CrMoO6 (P2_1/m)
functional: HSEsol
calculated electronic band gap: 2.69 eV

Y2GaAlO6 (Cm)
functional: DFT (PBEsol)
calculated electronic band gap: 3.83 eV

Li2HfWO6 (R3), +3.6% uniaxial strain along [0001]
functional: HSE06@PBE
calculated electronic band gap: 4.77 eV

Cd2PbSSe2 (I-4m2)
functional: DFT-LDA
calculated electronic band gap: 0.85 eV

Sr2MnO4 (I4/mmm), uniaxial ε_[110] = +2%, ε_⊥ = 0
functional: DFT (PBEsol)
calculated electronic band gap: 0.49 eV

ScGa2AlSe6 (R3)
functional: HSE06 hybrid DFT
calculated electronic band gap: 1.50 eV

Cd3ZnSSe3 (Pm), under biaxial strain of +1.6% in the (001) plane
functional: PBE0@PBE
calculated electronic band gap: 2.10 eV

Mg2TiGeO6 (R3)
functional: HSE06 hybrid DFT
calculated electronic band gap: 4.82 eV